Calculated properties

Crystal & Space group & Case & Functional & Computed minimum direct band gap [eV] \\
\hline
Cs$_3$KO$_6$Rb$_2$ & Imm2, no. 44 & (001) plane strained biaxially by +1.2% & DFT-r2SCAN & 2.250 \\
Ag$_2$MgCl$_2$Br$_2$ & No. 65 & - & DD-RSH-CAM & 3.755 \\
SnGeSe$_2$ & No. 31 & -0.5% uniaxial strain along [100] & rev-vdW-DF2 & 0.796 \\
YHO$_2$ & No. 11 & - & OFR2 & 4.339 \\
Sr$_2$CdSb$_2$ & No. 36 & - & HSEsol & 1.211 \\
Cd$_8$Se$_3$Te$_5$ & No. 156 & - & DFT-HSE06 & 1.102 \\
Cs2PbF2I4 & I4/mmm & - & DFT-r2SCAN & 0.545 \\
MgHfF$_6$ & No. 163 & - & DFT-PBEsol & 7.667 \\